Computed values

Mo₈W₂Nb in C2/m
functional: DFT-r2SCAN
shortest bond length from Nb to its first coordination sphere: 2.759 angstrom
first-shell Nb bond distance (max.): 2.772 angstrom

Mo₄VNb in P2₁/m
functional: DFT-r2SCAN
shortest bond length from Nb to its first coordination sphere: 2.733 angstrom
first-shell Nb bond distance (max.): 3.186 angstrom

HfNbSe2Te2 in C2/m
functional: r²SCAN+rVV10
shortest bond length from Nb to its first coordination sphere: 2.632 angstrom
first-shell Nb bond distance (max.): 2.809 angstrom

MoNb₂HfC₄ in C2/m
functional: DFT-r2SCAN
shortest bond length from Nb to its first coordination sphere: 2.196 angstrom
first-shell Nb bond distance (max.): 2.280 angstrom

gallium orthoniobate in C2/m
functional: DFT-r2SCAN
shortest bond length from Nb to its first coordination sphere: 1.796 angstrom
first-shell Nb bond distance (max.): 2.318 angstrom

NbSn2S6 in C2/m
functional: r²SCAN+D3(BJ)
shortest bond length from Nb to its first coordination sphere: 2.470 angstrom
first-shell Nb bond distance (max.): 2.499 angstrom

NbMoW5 in Cm
functional: DFT-r2SCAN
shortest bond length from Nb to its first coordination sphere: 2.763 angstrom
first-shell Nb bond distance (max.): 2.781 angstrom

Mo₈Nb₂Ta in C2/m
functional: DFT-r2SCAN
shortest bond length from Nb to its first coordination sphere: 2.753 angstrom
first-shell Nb bond distance (max.): 3.188 angstrom

NbTaO₅ in Pm
functional: DFT-r2SCAN
shortest bond length from Nb to its first coordination sphere: 1.871 angstrom
first-shell Nb bond distance (max.): 2.257 angstrom

NbCuO₃ in P2₁/c
functional: DFT-r2SCAN
remark: doubtful: two programs disagree under PBEsol
shortest bond length from Nb to its first coordination sphere: 1.887 angstrom
first-shell Nb bond distance (max.): 2.184 angstrom

Nb₃TaAs₄Se₄ in C2
functional: DFT-r2SCAN
shortest bond length from Nb to its first coordination sphere: 2.679 angstrom
first-shell Nb bond distance (max.): 2.991 angstrom

Nb₃TaGa₄O₁₆ in C2
functional: DFT-HSE06
shortest bond length from Nb to its first coordination sphere: 1.878 angstrom
first-shell Nb bond distance (max.): 2.142 angstrom

NbOBrI₂ in C2/m
functional: r²SCAN+D3(BJ)
shortest bond length from Nb to its first coordination sphere: 1.929 angstrom
first-shell Nb bond distance (max.): 1.929 angstrom

Sn₂NbSe₆ in C2/m
functional: r²SCAN+D3(BJ)
shortest bond length from Nb to its first coordination sphere: 2.595 angstrom
first-shell Nb bond distance (max.): 2.625 angstrom

Co₇Nb₂ in C2/m
functional: DFT-PBEsol
shortest bond length from Nb to its first coordination sphere: 2.630 angstrom

Pt₃Nb in P2₁/m
functional: DFT-r2SCAN
shortest bond length from Nb to its first coordination sphere: 2.732 angstrom
first-shell Nb bond distance (max.): 2.860 angstrom

WNbGe₂Si₂ in C2/m
functional: DFT-r2SCAN
shortest bond length from Nb to its first coordination sphere: 2.723 angstrom
first-shell Nb bond distance (max.): 2.728 angstrom

BiNb₂S₆ in C2/m
functional: DFT-r2SCAN
shortest bond length from Nb to its first coordination sphere: 2.392 angstrom
first-shell Nb bond distance (max.): 2.544 angstrom

niobium diphosphide in C2/m
functional: DFT-r2SCAN
shortest bond length from Nb to its first coordination sphere: 2.581 angstrom
first-shell Nb bond distance (max.): 3.293 angstrom